Calculated properties

Formula, Symmetry, Case, Method, Remark, Result
a free-standing (101) film of 8 cation layers cut from polar orthorhombic (Pca21) Hf0.5Zr0.5O2, -, "polar axis c, Hf and Zr in alternate planes, with 3 × (O replaced by NH) on each face per 37 Å² cell", r2SCAN+rVV10, not checked against measurements; includes the effect of the field from its faces' net charge; it may have no barrier to the lower form; only metastable, half the slab's total excess 2D stress along the 5.04 Å lattice vector (tensile positive) -3.50 N/m; absolute excess shear stress per surface along the 5.04 Å lattice vector 0.64 N/m
beta-Ga2O3, C2/m, "Ca on Ga's site next to Ge on Ga's site, charge +1, spin 1/2, on the Ga site with 4 O at a mean 1.84 Å and the Ga site with 6 O at a mean 2.00 Å, about C1 symmetry, nucleus: Ca with 6 O at 2.18 to 2.31 Å, part of the defect, 2.31 Å from the atom with the most spin", r2SCAN on HSE06 geometries, -, calcium-43 NQCC -3.24 MHz; spin-up minus spin-down electron count in the atom's Voronoi cell -0.002 electrons
Sb adatom on Zn(0001), -, -, r2SCAN+rVV10, this method missed its lab check on barriers, lowest hopping diffusion barrier 0.128 eV
thermal ALD cycle MoO2Br2 / purge / SiH4 / purge for Mo on Mo(111), -, "doses: 10 Pa for 2 s then 100 Pa for 10 s, with 5 s purges", a mean-field microkinetic model on r2SCAN+rVV10//rev-vdW-DF2 (worse than guessing on published processes), "this model missed its lab check; a real surface may go on oxidising; no growth of Mo, with solid SiO2 favoured; that may be false, as this functional puts deposition too far uphill", net Mo loading per cycle at T = 100 °C 0.00 atoms/nm²; net Mo loading per cycle at T = 200 °C 0.00 atoms/nm²; net Mo loading per cycle at T = 300 °C 0.00 atoms/nm²; net Mo loading per cycle at T = 400 °C 0.00 atoms/nm²
amorphous Ga-Zn oxide (Ga:Zn = 5:1), -, "O atom (bonded to 2 Ga and 1 Zn; 3.59 Å from the defect) at interstitial H (charge +1; as a hydroxyl; nearest metals Ga at 2.5 Å, Ga at 2.5 Å, Ga at 2.8 Å, Zn at 3.1 Å and Zn at 3.3 Å)", DFT-r2SCAN, "not checked against measurements; a learned potential made the glass; without the cell's charged background, about 0.2 eV higher per unit of positive charge; with the core hole its sign may differ", O 1s BE shift (initial state only) vs. mean O BE of the defect-free film 0.07 eV; defect-induced initial-state shift in the O 1s binding energy of the same atom 0.16 eV
sapphire (Al2O3), -, "Pt_{Al}, spin magnetic moments of 1 and 0 μB in charge states +2 and +1, respectively", HISS, "such barriers missed their lab check, and real ones can be far lower", "classical thermal barrier for hole capture from the 1D configuration-coordinate model, starting charge state +1 0.11 eV; Marcus-theory energy barrier to hole capture, initial charge +1 0.12 eV"
single Co atom on freestanding pristine monolayer TiS2 in the 1T phase, -, -, r2SCAN+rVV10, not checked against measurements, through-plane migration barrier across the sheet from the deepest site 2.06 eV
gas-phase reaction AuMe3(PF3) → AuMe3 + PF3, -, -, a collision-limit estimate on ωB97M-V//PBE0-D3(BJ), not checked against measurements, log10 of an upper bound on the high-pressure rate constant in s⁻¹ at 200 °C 7.0; log10 of an upper bound on the high-pressure rate constant in s⁻¹ at 300 °C 9.1; log10 of an upper bound on the high-pressure rate constant in s⁻¹ at 400 °C 10.5
baddeleyite-type HfO2, -, "nearest-neighbor Sc_{Hf}–H_{i} pair, charge -1, spin 1/2, about C1 symmetry, nucleus: Hf with 7 O at 2.09 to 2.24 Å and 1 H at 2.35 Å, with the most spin", DD-PBE0 on HSE06 geometries, this charge is never the stable one, spin-up minus spin-down electron count in the atom's Voronoi cell 0.188 electrons
gaseous Se(OH)(OtBu), -, name: (tert-butoxo)(hydroxo)selenium, binary-encounter-Bethe (BEB) theory on Hartree-Fock orbitals with an ωB97M-V threshold, not checked against measurements, total ionisation cross section σ_ion for 70 eV electrons 17.0 Å²; total ionisation cross section σ_ion for 100 eV electrons 16.8 Å²; total ionisation cross section σ_ion for 200 eV electrons 13.5 Å²; total ionisation cross section σ_ion for 500 eV electrons 8.05 Å²; total ionisation cross section σ_ion for 1000 eV electrons 4.90 Å²
hexagonal vanadium silicide (VSi2), "P6_222, #180", "V_Si–Br complex, Br coordination: 5 V + 9 Si, vacancy E_f included, Br ref.: HBr with H2 evolved, Si ref.: pure element", DFT-r2SCAN, not checked against measurements, solution energy E_sol excluding zero-point energy 4.06 eV; solution energy E_sol including zero-point energy 4.07 eV
α-GaN, -, "nearest-neighbor Ca_{Ga}–F_{i} pair, charge -1, spin 1/2, about C1 symmetry, nucleus: N with 3 Ga at 1.89 to 2.04 Å and 1 Ca at 2.40 Å, with the most spin", PBEsol on HSE06 geometries, -, ¹⁴N isotropic hyperfine coupling constant 17.0 MHz; dipolar hyperfine coupling T of ¹⁴N (A∥ = A_iso + 2T) 27.6 MHz; ¹⁴N nuclear quadrupole coupling constant 2.51 MHz; spin-up minus spin-down electron count in the atom's Voronoi cell 0.588 electrons
a single Pb adatom on Ir(111), -, -, r2SCAN+rVV10, this method missed its lab check on metal adatoms, adatom binding energy relative to the free atom (negative = bound) -4.599 eV
rhombohedral perovskite LaAlO3, -, "nearest-neighbor Mg_{Al}–V_{O} pair, lowest-energy configuration for each charge state", DFT-HSE06, "rough, as the host's stress is far from linear; not checked against measurements", "ΔV_rel (q = -1, EF = EV) 5.1 Å³; V_rel (q = -1, EF = CBM) 6.5 Å³; formation energy shift per percent of tensile biaxial (001) strain, q = -1, at EF = EV -97 meV/%; dE_f/dε for uniaxial stress ∥ [100] (ε > 0 in tension, q = -1, EF = E_VBM, min. over orientations) -76 meV/%; strain coefficient of the formation energy (tension positive) for uniaxial loading along [100] with free lateral relaxation, most positive over orientations, charge -1, Fermi level at EV 7 meV/%"
rutile SnO2, "P4_2/mnm, #136", "nearest-neighbor Al_{Sn}–Ga_{Sn} pair, charge -1, spin 1/2, about Cs symmetry, nucleus: Sn with 6 O at 2.06 to 2.10 Å, 3.69 Å from the atom with the most spin", PBEsol on HSE06 geometries, the isotropic part lacks core polarization, isotropic ¹¹⁹Sn hyperfine coupling constant A_iso 33.4 MHz; A_dip(¹¹⁹Sn) (A∥ = A_iso + 2A_dip) -0.33 MHz
"initially clean, siloxane-terminated α-quartz SiO2(0001) surface after adsorption of 2.8 HF molecules per nm²", -, "removal of one surface atom as SiF4(g), lateral cell area of 1.44 nm²", rev-vdW-DF2//r2SCAN+rVV10, "not checked against measurements; a rebuilt layer, which a real surface needn't reach; an upper bound", "ΔE_rem (minimum over sites found, any ligands supplied by the surface) 5.76 eV"
m-phase HfO2(010) film between TiN(001) contacts with 7.5 added oxygen atoms per square nanometer, -, O atom (bonded to 2 Ti at 1.92 to 1.94 Å and 1 Hf at 2.10 Å; bonded to the added Ti; 2.0 Å into the monoclinic HfO2(010) from the electrode's outer plane) at Ti on Hf's site (2.9 Å into the monoclinic HfO2(010) from the electrode's outer plane) in a stack, PBEsol ΔSCF on r2SCAN geometries, atoms' shifts narrowly missed their lab check; one small model of the interface; the shift's zero is unsure by a few tenths of an eV, ΔBE(O 1s) vs. the defect-free m-HfO2(010) mean at 3–5.5 Å from the metal -0.58 eV; frozen-orbital (initial-state) contribution to the O 1s BE shift relative to the mean line of defect-free monoclinic HfO2(010) at 3–5.5 Å from the metal 0.08 eV; final-state term of ΔEB(O 1s) relative to the mean EB at 3–5.5 Å from the metal in defect-free monoclinic HfO2(010) -0.66 eV
cubic ordered In0.25Al0.75P, "P-43m, #215", "Ti_{Al}, ordered phase of the alloy", DFT-HSE06, less sure for a partly filled d or f shell; the host's gap may be too narrow; this method missed its lab check, transition level ε(0/+) measured from the VBM 0.80 eV; transition level ε(0/+) measured down from the CBM 1.60 eV; transition level ε(−/0) measured from the VBM 1.99 eV; transition level ε(−/0) measured down from the CBM 0.42 eV
CH3C(CH2)CH3* → CH3C(CH2)CH2* + H* on the Al-terminated Ni2Al3(10-11) surface, -, -, harmonic transition-state theory on RPBE//rev-vdW-DF2, -, "log10 k_fwd (s⁻¹) at 200 °C 1.1; log10 k_fwd (s⁻¹) at 300 °C 3.3; log10 k_fwd (s⁻¹) at 400 °C 4.7; common logarithm of the rate constant of the back reaction in s⁻¹ per site, at 300 °C and unit coverages 1.9; base-10 logarithm of the reactive sticking coefficient at 300 °C -8.9"
amorphous In-Ga oxide (In:Ga = 1:2), -, "O atom (bonded to 3 Ga at 1.83 to 2.25 Å), defect-free, quenched sample 3", LAK on r2SCAN geometries, such values missed their lab check; a learned potential made the glass, ¹⁷O quadrupole coupling C_Q (eQV_zz/h) 4.67 MHz
"polar orthorhombic (Pca21) Hf0.5Zr0.5O2 with Ga on 3.12% of the cation sites, Sc on 3.12% of the cation sites and compensating vacancies on 1.56% of the O sites", -, "stress-free, one quasi-random Hf15Zr15GaScO63 cell, single domain, axis 1 the long one and 3 along the polarization as counted from fluorite", DFT-HSE06, not checked against measurements, elastic stiffness constant C44 82 GPa; elastic stiffness constant C55 73 GPa; elastic stiffness constant C66 113 GPa
2H-MoS2, "P6_3/mmc, #194", "C_{S}, 2H polytype, at the measured lattice, charge -1, C3v symmetry, local vibrational mode: the highest of 2, 2-fold degenerate", DFT-r2SCAN, -, "mode kinetic energy fraction on the defect C 0.92; greater of the fractional contributions to the mode kinetic energy from the 2 Mo neighbours 2.04 Å away from the C of the defect 0.02; squared amplitude of the normalised mass-weighted eigenvector on a Mo atom 2.04 Å from the defect C, smaller of 2 such values 0.02"
surface reaction Mo(NH)F(ads) + H(ads) → Mo(NH)(ads) + HF(ads) on Mo/N-terminated β-Mo2N(001), -, -, harmonic transition-state theory on optB88-vdW//rev-vdW-DF2, the same calculation in rev-vdW-DF2 missed its lab check on barriers; the program warned about an electronic state, "common logarithm of the rate constant of the back reaction in s⁻¹ per site, at 300 °C and unit coverages 11.2"
Ge (Fd-3m) doped with 0.781 at.% substitutional V (3.4×10²⁰ cm⁻³), -, "neutral dopants in a periodic supercell, undoped r2SCAN lattice parameters, without SOC, CBM taken at L", LAK on r2SCAN geometries, not checked against measurements, "VBM energy of the doped crystal relative to the pristine VBM, after alignment at the host cores -0.034 eV; valence-band-edge spectral weight after doping 93 %; vanadium character of the valence band edge 4.9 %; VB edge exchange splitting (minority spin minus majority spin) 0.052 eV; doping-induced conduction band edge shift (aligned at the host cores) 0.040 eV; Bloch spectral weight of the CB edge 94 %"
polar Pca2₁ HfO2 with cation-site fractions of 6.25% Al and 6.25% Ta, -, "(001) thin film, in-plane biaxial strain -2%, one Hf28Al2Ta2O64 quasirandom supercell, homogeneous ferroelectric switching along the polar/spacer layer-exchange path", DFT-PBEsol, the same calculation in r2SCAN+rVV10 missed its lab check; real films switch at far lower fields, "ideal coercive field from the steepest point of the switching energy profile, forward 17.1 MV/cm; intrinsic coercive field for backward switching, from the steepest slope of the energy path 15.9 MV/cm"
w-AlN, -, "nearest-neighbor Li_{Al}–V_{N} pair, charge 0, spin 1/2, about Cs symmetry, nucleus: Al with 4 N at 1.86 to 1.91 Å, 3.0 Å from the atom with the most spin, mean of 2 alike", PBEsol on HSE06 geometries, "rough, as it's sensitive to the k-mesh; the isotropic part lacks core polarization", isotropic ²⁷Al HFCC 12.4 MHz; axial part b of the aluminum-27 hyperfine interaction (A∥ = A_iso + 2b) 0.81 MHz
gas-phase dissociative ionization e⁻ + TeMe(NHtBu) → Te(NHtBu) + CH3⁺ + 2 e⁻, -, -, B2GP-PLYP-D3(BJ)//ωB97X-D3(BJ), not checked against measurements, reaction threshold energy from thermochemistry at 0 K 11.84 eV
"(OH + H)/Si(100)-(2×1) (one pair per dimer, all OH on one side of the row)", -, "N atom (in a molecule with no bond to the surface; bonded to C and N; accepting an H bond from O) of intact adsorbed 1,2,4-triazole, areal coverage of 0.85 per square nanometer", r2SCAN on r2SCAN+rVV10 geometries, "the surface is metastable, as it has a lower form", "Bader effective charge of nitrogen in the ground state -0.77 e; Q_Bader of N (final state, incl. core-hole charge) -0.77 e; Bader electrons gained by the adsorbate upon core-hole creation (overestimates the charge transfer) 0.11"
monoclinic indium gallium zinc oxide (InGaZnO4), "P2/m, #10", "nearest-neighbor Sn_{In}–V_{Zn} pair, cation-ordered structure, In site coordinated by 6 O, average distance 2.19 Å, total magnetic moment 1 μB for q = 0 and 0 μB for q = -1", HISS, "one charge is never the lowest (negative U); such barriers missed their lab check, and real ones can be far lower", "classical electron capture barrier at charge 0 from the configuration coordinate diagram 0.19 eV; Marcus activation energy for electron capture by the defect in charge state 0 0.21 eV; classical thermal barrier for hole capture from the 1D configuration-coordinate model, starting charge state -1 0.00 eV; Marcus-theory energy barrier to hole capture, initial charge -1 0.00 eV"
wurtzite-phase Al0.67Sc0.33N(0001) layer between two tungsten (110) contacts held at the same potential, -, "8 cation planes thick, ordered alloy with zigzag chains of the rarer cation, bcc W strained to fit the film, abrupt single-domain model, with 1/3 N removed for each outermost cation at its top interface, at the top electrode", RPBE on r2SCAN+rVV10 geometries, the same calculation in r2SCAN+rVV10 missed its lab check; includes any change in the interface's bonding, switching-induced shift of the electron injection barrier (P away from minus toward the electrode) -0.16 eV
a-GaZnO (Ga:Zn = 2:1), -, "Ga atom (bonded to 6 O; to 5 O without the defect; 3.68 Å from the defect) at an O vacancy (charge +2; the missing O was bonded to 2 Ga and 1 Zn; nearest metals Zn at 1.7 Å, Ga at 2.2 Å, Ga at 2.6 Å, Ga at 3.1 Å and Zn at 3.1 Å)", DFT-r2SCAN, such values missed their lab check; a learned potential made the glass; includes a lasting rearrangement of the glass, ⁷¹Ga C_Q 26.0 MHz; asymmetry ηQ of the quadrupole coupling tensor 0.45
TiF4 on Al-terminated Al3Ti(110) with 17.1 preadsorbed Al atoms per nm², -, simulation cell of 1.4 nm² in the surface plane, RPBE//rev-vdW-DF2, the same calculation in rev-vdW-DF2 missed its lab check on clean surfaces; it binds differently on the clean surface, adsorption energy penalty vs. the clean surface (positive = weaker binding) 1.31 eV